DFT results

Formula, System, Functional, Remark, Result
C-centred dangling bond with Si₃ back-bonds near the nitrogen-incorporated SiO2/4H-SiC polar-face interfaces, "1.0 Å into the 4H-SiC from interface 2, the C face, (000-1), of 4H-SiC against nitrided SiO2", HSE06, one site in one model; this method failed its lab check, "trap energy E_T − E_V for the 0/-1 transition, with E_V of 4H-SiC 1.71 eV"
interstitial hydrogen close to the interface of Al2O3 with the (0001) face of 4H-SiC, "2.5 Å into the 4H-SiC from interface 1, the Si face, (0001), of 4H-SiC against Al2O3, bonded to 1 C + 1 Si at charge +1, bonded to 3 Si at charge -1", r²SCAN, one site in one model; a metastable level in HSE06; its depth differs with its charge; the same calculation in HSE06 missed its lab check, "trap energy E_T − E_V for the +1/0 transition, with E_V of 4H-SiC 2.32 eV"